Calculated properties

- Ge1 La1 Rh1 (11$\bar{2}$0) (P6$_{3}$/mmc), 8.5 Å thin film: PBEsol work function 3.9 eV
- Pb3 S4 Se1 Sn2 (C2), lead-site germanium (site 3 of 3), 1 of 15 replaced: r2SCAN calculated gap between filled and empty levels 0.510 eV
- O10 P2 Ta1 V1 (P4mm): PBEsol transverse speed of sound in a polycrystal 3.506 km/s, elastic Debye temperature 512.8 K
- As1 Ba1 Cu1 (110) (I4$_{1}$md), 9.4 Å thin film: rev-vdW-DF2 (remark: doubtful: it includes the strain energy of another functional's geometry) surface energy 0.7 J/m²
- Rh3 Ru1 (Pm$\bar{3}$m), neutral ruthenium vacancy, rhodium-rich, 32 atoms/cell: r2SCAN (remark: doubtful) formation energy 1.2 eV
- Al4 As7 Ga3 (R3), neutral arsenic antisite on the aluminum site (site 2 of 2), relative to the pure elements, supercell of 28 atoms: HSE06 (remark: doubtful: it includes the strain energy of another functional's geometry) formation energy 2.9 eV
- Hg2 S4 Si1 (101) (I$\bar{4}$2m), 10.1 Å thin film: LDA (remark: doubtful: it includes the strain energy of another functional's geometry) surface energy 0.3 J/m²
- tetragonal Pt$_{2}$Si, silicon-site rhodium, 1 of 8 replaced: PBEsol lattice constant a 4.019 Å, lattice constant c 5.746 Å, mean distance from the doped site to its 8 nearest neighbours 2.559 Å, change in volume per atom 1.177 %
- Ge1 O1 Sc1 (100) (P4/nmm), 7.4 Å thin film: WC density of states within about 0.2 eV of the Fermi level 0.335 states/eV per atom
- Ge2 Pd1 Ru1 Sr1 (100) (I$\bar{4}$m2), 4.2 Å thin film: PET-MAD-S 1.6 (machine-learned potential) surface energy 1.3 J/m²
- WPt6Cu (P4/mmm): HSEsol density of states within about 0.4 eV of the Fermi level 0.451 states/eV per atom
- As1 Cs2 Tl1 (P2$_{1}$/m): PBEsol shear modulus (Hill average) 7.59 GPa, Young's modulus (Hill average) 18.65 GPa, Poisson's ratio (Hill average) 0.230, longitudinal speed of sound in a polycrystal 1.946 km/s, transverse speed of sound in a polycrystal 1.153 km/s, elastic Debye temperature 111.5 K
- Fe2Sn13 (P-1): N12 (remark: doubtful: it includes the strain energy of another functional's geometry) formation energy -0.1 eV per atom
- NaCaCrH6 (F-43m): PBEsol lattice constant a 7.168 Å
- Cs2 Hg1 Sn1 Te4 (100) (I$\bar{4}$2m), 13.5 Å thin film: r2SCAN+D3(BJ) calculated band gap 1.3 eV
- Ga1 Ir1 Zn1 (P$\bar{6}$2m): r2SCAN lattice constant a 7.109 Å, lattice constant c 2.992 Å
- Cs1 F6 I1 (11$\bar{2}$0) (R$\bar{3}$), 12.2 Å thin film: AM05 (remark: doubtful: it includes the strain energy of another functional's geometry) surface energy 0.2 J/m²
- Au5 Cu4 (001) (I4/mmm), 5.5 Å thin film: HSE06 (remark: doubtful: it includes the strain energy of another functional's geometry) surface energy 1.1 J/m²
- C6 Cr1 Mo3 Ta2 (P3m1), neutral molybdenum vacancy (site 2 of 3), simulation box of 48 atoms: r2SCAN mean outward shift of the defect site's first shell of neighbours 0.099 Å, largest shift of a host atom 0.121 Å
- Ca1 Sc1 Se2 (P4/mmm), calcium-site sodium, 1 of 8 replaced: HSE03 density of states within about 0.4 eV of the Fermi level 0.344 states/eV per atom
- La2ZnIn (P4/mmm): PBEsol density of states within about 0.4 eV of the Fermi level 0.885 states/eV per atom
- Al1 Bi1 Se1 (P2$_{1}$/m), isolated sheet, 1 layer thick: r2SCAN (remark: doubtful: it includes the strain energy of another functional's geometry) formation energy -0.5 eV per atom
- HfCu4Al (F-43m), neutral Hf-on-Cu antisite, 48-atom cell: LDA density of states within about 0.4 eV of the Fermi level 0.464 states/eV per atom
- BeZnSnGeP4 (I-4): r2SCAN volume 20 Å³ per atom